[DFT (r2SCAN)] tetragonal Co₄Ni₅ [I4/mmm, #139]: largest atomic moment = 1.97 μB, magnetisation = 1.31 T, size of the spin polarisation at Fermi level = 77 %, lead of parallel spins over the best other order = 122 meV per magnetic atom
[DFT (r2SCAN)] monoclinic TiNbSn₂ [P2/m, #10] (remark: the magnetic order is undecided): largest atomic moment = 0.24 μB, magnetisation = 0.00 T, size of the spin polarisation at Fermi level = 0.00 %, lead of parallel spins over the best other order = 0.0 meV per magnetic atom
[r²SCAN+U] trigonal V₃Si₂O₅(OH)₄ [P31m, #157] (remark: the magnetic order is undecided): largest atomic moment = 2.20 μB, magnetisation = 0.00 T, lead of parallel spins over the best other order = -129 meV per magnetic atom
[r²SCAN+rVV10] rhombohedral Bi₂MnSnS₆ [R3, #146]: largest atomic moment = 4.27 μB, magnetisation = 0.00 T, lead of parallel spins over the best other order = -14 meV per magnetic atom
[r²SCAN+rVV10] monoclinic V₃PdSb₃ [P2₁/c, #14]: largest atomic moment = 2.16 μB, magnetisation = 0.00 T, size of the spin polarisation at Fermi level = 0.00 %
[DFT (r2SCAN)] MnFeHfN3 [Pnma]: largest atomic moment = 2.98 μB, magnetisation = 0.01 T, size of the spin polarisation at Fermi level = 57 %
[DFT (r2SCAN)] orthorhombic Co₃C₂ [Immm, #71]: largest atomic moment = 1.38 μB, magnetisation = 0.00 T, size of the spin polarisation at Fermi level = 0.00 %, lead of parallel spins over the best other order = -85 meV per magnetic atom
[r²SCAN+U] monoclinic Mg₁₀NbV₅O₁₆ [Cm, #8]: largest atomic moment = 2.13 μB, magnetisation = 0.00 T
[DFT (r2SCAN)] Cr2IrO6 [P42/mnm]: largest atomic moment = 1.92 μB, magnetisation = 0.39 T, size of the spin polarisation at Fermi level = 99 %, lead of parallel spins over the best other order = 53 meV per magnetic atom
[DFT (r2SCAN)] tetragonal Na₂Nb₂Sb₂O [I4/mmm, #139] (remark: the magnetic order is undecided): largest atomic moment = 0.16 μB, magnetisation = 0.00 T, size of the spin polarisation at Fermi level = 0.00 %, lead of parallel spins over the best other order = -1 meV per magnetic atom
[DFT (r2SCAN)] hexagonal FeBeSi [P6₃/mmc, #194]: largest atomic moment = 1.42 μB, magnetisation = 0.47 T, size of the spin polarisation at Fermi level = 5 %, lead of parallel spins over the best other order = 14.7 meV per magnetic atom
[DFT (r2SCAN)] Ge2MoO6 [Pbcn] (remark: the magnetic order is undecided): largest atomic moment = 0.26 μB, magnetisation = 0.00 T, lead of parallel spins over the best other order = -1 meV per magnetic atom